Computed values

Task: estimate the DFT (r2SCAN) result for an In atom (bonded to 5 O; 2.63 Å from the defect) at an O vacancy (charge +2; the missing O was bonded to 3 In; nearest metals In at 2.3 Å, In at 2.5 Å, In at 2.6 Å, In at 2.6 Å and Ga at 3.5 Å) in amorphous In-Ga mixed oxide with a molar In-to-Ga ratio of 3:1 (remark: not checked against measurements; a learned potential made the glass; without the cell's charged background, about 0.2 eV higher per unit of positive charge; with the core hole its sign may differ).
Answer: In 1s binding energy shift in the initial-state approximation, relative to the In mean in the pristine film 0.33 eV and initial-state chemical shift of the In 1s XPS binding energy from the same atom's defect-free value 0.20 eV

Task: estimate the rev-vdW-DF2 result for substitutional Mo at the Ti site 1.3 Å below the Al-terminated Al$_{3}$Ti(110) surface (remark: this method missed its lab check on pure metals).
Answer: formation energy of substitutional Mo on the Ti site (referenced to the elemental solids) 0.12 eV and energy of segregation from the corresponding site 4.0 Å deep to this site (negative if favorable) -0.04 eV

Task: estimate the DFT (r2SCAN) result for an O atom (bonded to 2 Ga and 1 Zn; 2.74 Å from the defect) at an O vacancy (charge 0; the missing O was bonded to 2 Ga and 1 Zn; nearest metals Zn at 1.3 Å, Ga at 1.6 Å, Ga at 1.7 Å, Ga at 3.5 Å and In at 3.8 Å) in low-density amorphous InGaZnO$_{4}$ (4.75 g/cm³) (remark: such values missed their lab check; a learned potential made the glass).
Answer: C_Q(¹⁷O) 4.95 MHz and quadrupolar asymmetry parameter η$_{Q}$ 0.26

Task: estimate the PBE0-D3(BJ)//ωB97X-D3(BJ) result for the gas-phase dissociative ionization e⁻ + BHBr → BBr⁺ + H + 2 e⁻ (remark: not checked against measurements).
Answer: thermochemical threshold at 0 K 12.40 eV

Q: What does r2SCAN+rVV10 give for a free-standing (111) film of 5 cation layers cut from cubic P-43m HfO2 (bare, held to its symmetry) (remark: not checked against measurements; keeps its phase only while its symmetry is held)?
A: The mean nearest-neighbor cation–anion distance in cation layer 1 from the face with higher E$_{vac}$ is 2.168 Å, the mean nearest-neighbor cation–anion distance in cation layer 2 from the face with higher E$_{vac}$ is 2.161 Å, the mean nearest-neighbor cation–anion distance in cation layer 3 from the face with higher E$_{vac}$ is 2.164 Å, the mean nearest-neighbor cation–anion distance in cation layer 4 from the face with higher E$_{vac}$ is 2.163 Å and the mean nearest-neighbor cation–anion distance in cation layer 5 from the face with higher E$_{vac}$ is 2.170 Å.

Q: What does DD-RSH-CAM + a hydrogenic model with r2SCAN's band mass give for interstitial Na in ZnTe (F-43m) (remark: a lower state may be missing; spin-orbit coupling matters here, and is left out; this method missed its lab check)?
A: The E(0/+1) - E$_{VBM}$ is 2.79 eV and the E$_{CBM}$ - E(0/+1) is 0.02 eV.

Q: What does scalar-relativistic r2SCAN give for a free pair of neutral scandium and bismuth atoms (spin-polarized (unrestricted), lowest state found)?
A: The expectation value of the total spin-squared operator S² at r = 1.3 Å is 2.01, the expectation value of the total spin-squared operator S² at r = 1.4 Å is 2.01, the expectation value of the total spin-squared operator S² at r = 1.5 Å is 2.01, the expectation value of the total spin-squared operator S² at r = 1.6 Å is 2.01, the expectation value of the total spin-squared operator S² at r = 1.8 Å is 0.61 and the expectation value of the total spin-squared operator S² at r = 2 Å is 0.08.

Q: What does r2SCAN+rVV10 give for polar orthorhombic ZrO$_{2}$ containing Si on 6.25% of the cation sites in a planar arrangement, adjacent cation planes normal to the b axis being filled in turn (no applied stress or strain, modeled with a Zr$_{30}$Si$_{2}$O$_{64}$ cell)?
A: The volume per cation site is 33.76 Å3 and the average polar anion displacement relative to the fluorite structure is 0.218 Å.